{"formula": "Hf2SnSiO8", "sg": "I-4m2, #119", "case": "biaxial ε_∥ = -3%, (001) plane", "xc": "HSE06@PBE", "computed smallest direct gap [eV]": 5.248}
{"formula": "Ti4SeS7", "case": "two-dimensional crystal, uniaxial strain of +1.5% parallel to the shortest primitive vector, no Poisson relaxation", "xc": "DFT-PBE", "remark": "doubtful: the cells may differ in a second way, such as a distortion that only some of them made, so their differences needn't come from the stated change", "ionization energy [eV]": 5.6}
{"formula": "HfSnO4", "sg": "P-4m2, #115", "xc": "vdW-DF-cx", "hole mass (harmonic mean over directions) [m_e]": 1.742}
{"formula": "In3GaN4", "sg": "P-43m", "xc": "rSCAN", "computed band gap [eV]": 0.3}
{"formula": "Cd2Zn2S3Se", "sg": "P3m1, #156", "xc": "PET-OMAD-S (machine-learned potential)", "volume [Å³ per atom]": 23}
{"formula": "CaZr2Pb2", "sg": "P4/nmm", "xc": "MACE-MPA-0 (machine-learned potential)", "formation energy [eV per atom]": 0.0}
{"formula": "PbZnSe2", "sg": "P3m1, #156", "case": "under 2 GPa pressure", "xc": "CHGNet 0.3.0 (machine-learned potential)", "volume [Å³ per atom]": 28}
{"formula": "WO3", "sg": "Pm-3m", "case": "+1.5% biaxial strain in the (001) plane", "xc": "DFT-PBEsol", "density [g/cm³]": 6.849, "mean distance to the nearest neighbour [Å]": 1.910, "shortest distance from O to its first shell of neighbours [Å]": 1.894, "longest distance from O to its first shell of neighbours [Å]": 1.926, "strain normal to the (001) plane [%]": -0.203, "lab value": "unstrained WO3 (monoclinic, P21/c): density = 7.2 g/cm³"}